DFT results

[r²SCAN] fluorine interstitial impurity at the Σ3 (112)[1-10] symmetric tilt grain boundary of CsCl-type RhAl, most stable site, solute coverage of 1 atom per 0.87 nm²: shortest F-Al distance from the solute = 1.81 Å, shortest F-Rh distance from the solute = 2.33 Å, Bader charge of the F solute = -1.07 e, Voronoi volume of the F solute = 10.1 Å³
[r²SCAN] F_i at the Σ5 (210)[001] STGB of CsCl-type NiAl, most stable site, solute coverage of 1 atom per 0.73 nm²: shortest F-Al distance from the solute = 1.90 Å, shortest F-Ni distance from the solute = 2.55 Å, Bader charge of the F solute = -1.09 e, Voronoi volume of the F solute = 10.9 Å³